Q: What does RPBE on rescaled r2SCAN geometries give for C in an interstitial position in tungsten disilicide (I4/mmm, tetragonal) (lowest-energy site, diamond reference for C) (remark: not checked against measurements)?
A: The solution energy (without zero-point energy) is 4.31 eV.

Q: What does rev-vdW-DF2 give for CH₃CH₂CH₃(ads) → CH₃CH₂CH₂(ads) + H(ads) on clean Si-terminated ZrSi₂(021), axes c < a < b (remark: not checked against measurements)?
A: The reaction energy (each species adsorbed separately) is -0.76 eV.

Q: What does ωB97M-V/SMD//B3LYP-D4 give for the first intermediate along the water-hydrolysis pathway of the Si-Ge bond of Si(GeH₃)(OH)₂-GeH₃ (SiGe cluster) in aqueous solution (2 further explicit waters, in pure water, associative path; at this point: adduct)?
A: The Si-Ge Wiberg bond order (bond to the leaving group) is 0.77, the intrinsic atomic orbital charge on the central Si is 1.24 e and the intrinsic atomic orbital charge on the leaving Ge is 0.01 e.

Task: estimate the PW6B95-D3(BJ)//ωB97X-D3(BJ) result for the gas-phase silylation reaction ReCl₅ + Si₂H₆ → Re(SiH₃)Cl₄ + SiH₃Cl (remark: not checked against measurements; strong spin-orbit coupling is left out).
Answer: reaction enthalpy at 298 K -60.1 kJ/mol

Task: estimate the r2SCAN-D4//ωB97X-D3(BJ) result for the gas-phase ion-pair formation e⁻ + LaEt2(NH2) → LaEt2⁺ + NH2⁻ + e⁻ (remark: not checked against measurements).
Answer: thermochemical threshold energy at 0 K 7.97 eV

Q: What does r2SCAN on r2SCAN+rVV10 geometries give for an N atom (in C4H13N2Si; bonded to 2 C and Si) of reacted SiH(NMe2)3 (split into C4H13N2Si (on Ga and N) and C2H6N (on Ga)) on clean GaN(101̄0) (1.01 nm⁻² coverage) (remark: other products may be lower)?
A: The Bader charge of N (ground state) is -1.57 e, the Bader charge of N (with the core hole, counting its charge) is -1.34 e and the adsorbate's gain of Bader electrons with the core hole (which overstates the charge transfer) is 0.18.

Task: estimate the rev-vdW-DF2//r2SCAN+rVV10 result for the reaction In(CH3)2* → InCH3* + CH3* (decomposition of an adsorbed fragment; the group's CH3 moves to a surface Ga atom that is three or more bonds from its site, and its In atom bonds to a surface Ga atom that is bonded to its site) at two bonded surface atoms (Ga-CH3 and Sb-In(CH3)2) on otherwise clean GaSb(110) (1.58 nm² cell) (remark: not checked against measurements; the surface rearranged as it relaxed).
Answer: reaction energy 0.06 eV and reaction energy (to the product, at the best site found) -0.19 eV

Task: estimate the GGA-PBEsol result for the band of the O-H stretch of OH bonded to Ga and In (one mode per cell) at the reacting site after the step O-SiH2(NHtBu)* + H2O → O-SiH2(OH)* + tBuNH2 (earlier: SiH2(NHtBu)2 binds at O-H and loses NHtBu as tBuNH2) on a-InGaZnO₄ terminated by OH at an areal density of 6.9 nm⁻² (cell covering 1.2 square nanometres) (remark: not checked against measurements; one small patch, and a learned potential made the glass; the product may have lower forms; rough, from few k-points).
Answer: infrared intensity (per cell, summed over both in-plane directions) 100 km/mol

Q: What does LDA on r2SCAN+rVV10 geometries give for tetragonal-phase (P4mm) PbTiO₃(001) with RuO₂-terminated SrRuO₃(001) top and bottom contacts shorted together (N = 17 cation planes, PbO-ended film, epitaxially strained cubic perovskite SrRuO₃ electrodes, abrupt interfaces, one polar domain, 100% Ca on the outermost cation sites at the top interface) (remark: not checked against measurements; sensitive to spin; a band edge is near the Fermi level in r2SCAN+rVV10, so carriers may spill into the film; such voltages were far off in lab checks, mostly with the wrong sign)?
A: The built-in voltage (top electron barrier minus bottom, at zero displacement field) is 0.08 V.

Task: estimate the HSE06 ΔSCF on r2SCAN geometries result for a pair made of an In substitutional and an As substitutional in diamond-cubic germanium (Fd3̄m, cubic) (at the measured lattice, charge 0, atom: Ge with 3 Ge at 2.42 to 2.43 Å and 1 In at 2.55 Å, 2.6 Å from the defect) (remark: such values missed their lab check; one k-point can split like atoms by about 0.3 eV).
Answer: core-level Ge 2p binding-energy shift (relative to the perfect crystal) -0.39 eV

Task: estimate the r2SCAN+rVV10 result for Pca2₁ HfO₂ with Ga on 9.38% and V on 9.38% of the cation sites (unstressed, disorder represented by a single Hf₂₆Ga₃V₃O₆₄ quasirandom cell).
Answer: mean Bader charge of Ga 2.01 e, mean Bader charge of Hf 2.73 e, mean Bader charge of V 2.36 e and mean Bader charge of O -1.31 e

Task: estimate the RPBE//rev-vdW-DF2 result for CH₃-precovered (7.9 nm⁻²), Si-terminated TaSi₂(101̄2) with adsorbed Si₃H₈ (1.53 nm² of surface per periodic cell) (remark: the same calculation in rev-vdW-DF2 missed its lab check on clean surfaces; the surface itself rearranges; the layer rearranges into a lower form than its reference; an adsorbed state may be short-lived; it may split as it lands; the layer has a lower arrangement that the search missed; the clean surface was searched harder than the layer; it binds differently on the clean surface).
Answer: change in adsorption energy from the clean surface (positive if weaker) 0.34 eV

Task: estimate the r²SCAN result for N on Si's site near the interface of HfO2 on Si(001) (8.2 Å into the Si from interface 2, the lower (001) face of Si against HfO2) (remark: one site in one model; the same calculation in HSE06 missed its lab check).
Answer: transition level above valence band of Si (+1/0) 0.07 eV and transition level above valence band of Si (0/-1) 0.69 eV

Task: estimate the r2SCAN+rVV10//rev-vdW-DF2 result for the reaction HCOOH* → HCO* + OH* on Ru(0001) precovered with 1.3 hfac per nm² (1.59 nm² cell, hfac: hexafluoroacetylacetonate) (remark: the same calculation in rev-vdW-DF2 missed its lab check on clean surfaces' barriers; an adsorbed state may be short-lived).
Answer: activation barrier from the adsorbed reactant 0.41 eV

Task: estimate the HSE result for Ge on Zn's site in ZnTe (F-43m) (net spin 1 μB at charge +1 and 0 μB at charge 0) (remark: such energies were too low in their lab check).
Answer: vertical emission energy if radiative (electron capture at charge +1) 1.13 eV, vertical photoionization energy (electron release from charge 0) 1.65 eV, vertical emission energy if radiative (hole capture at charge 0) 0.60 eV and vertical photoionization energy (hole release from charge +1) 1.11 eV

Q: What does GGA-PBEsol give for diffusion of hydrogen along a Σ7 (321)[1̄11] symmetrical tilt grain boundary in face-centered cubic iridium (remark: the same calculation in r2SCAN missed its lab check)?
A: The migration barrier of the interstitial H (along [-111]) is 0.25 eV and the migration barrier of the interstitial H (along [1-45]) is 0.43 eV.